Simulation summary

According to LDA, orthorhombic TaNb2Si6 (space group C222, No. 21) has a density of states within about 0.4 eV of the Fermi level of 0.314 states/eV per atom.
According to r²SCAN, a silicon dopant on a germanium site (site 1 of 3) in tetragonal Rh5Ge7 (space group I4mm, No. 107) (1 in 21) has a density of states within about 0.4 eV of the Fermi level of 0.394 states/eV per atom.
At the LDA level, CaTaN2 (space group R-3m) shows a density of states within about 0.4 eV of the Fermi level of 0.327 states/eV per atom.
At the HSE level, a gold dopant on a palladium site in monoclinic SrPdIn4 (space group P2_1/m, No. 11) (1 in 4) shows a density of states within about 0.4 eV of the Fermi level of 0.316 states/eV per atom.
At the GGA-PBEsol level, rhombohedral FeCo4Ga3 (space group R-3m, No. 166) shows a density of states within about 0.4 eV of the Fermi level of 0.580 states/eV per atom and a largest spin moment on one atom of 2.768 μB.
At the r²SCAN level, a germanium dopant on an aluminum site in tetragonal LaZn2Al2 (space group I4/mmm, No. 139) (1 in 10) shows a density of states within about 0.4 eV of the Fermi level of 0.283 states/eV per atom.
At the vdW-DF3-opt1 level, a platinum dopant on a rhodium site in tetragonal Nb5Ir4Rh (space group P4/mmm, No. 123) (1 in 4) shows a density of states within about 0.4 eV of the Fermi level of 0.795 states/eV per atom.
At the r²SCAN+SOC level, a platinum dopant on a nickel site in orthorhombic TaNbNi (space group Fmmm, No. 69) (1 in 12) shows a density of states within about 0.4 eV of the Fermi level of 0.893 states/eV per atom.